## Cl on the Si site at the (101) twin boundary in MnP-type NiSi, number of solute atoms per unit GB area = 1.98 nm⁻²
DFT (r2SCAN) results
remark: a lower structure may exist; the solute changed the boundary's structure
d<sub>min</sub>(Cl-Ni): 2.24 Å
Q<sub>Bader</sub> of solute Cl: -0.57 e
normal expansion relative to the clean grain boundary: 0.12 Å

## Cl-substituted Σ5 (210)[001] STGB (Al site) of CsCl-type NiAl, number of solute atoms per unit GB area = 5.45 nm⁻²
DFT (r2SCAN) results
d<sub>min</sub>(Cl-Ni): 2.25 Å
Q<sub>Bader</sub> of solute Cl: -0.60 e
normal expansion relative to the clean grain boundary: 0.32 Å